compound, symmetry, case, theory, nearest-neighbor distance averaged over all atoms [Å], film thickness (nucleus to nucleus) [Å], shortest interatomic distance [Å]
Al6Ni2TaTi3(100) surface, P2/m, thickness t = 13.5 Å, DFT-PBEsol, 2.545, 11.83, 2.373
CHfNZr(010) surface, P21/m, thickness t = 9.7 Å, DFT-PBEsol, 2.194, 8.074, 2.121
Ge2PbSi(11-20) surface, R3m, thickness t = 6.3 Å, DFT-PBE, 2.487, 5.257, 2.378
RbTeTl(010) surface, Pnma, thickness t = 5.1 Å, DFT-PBEsol, 3.193, 3.318, 3.056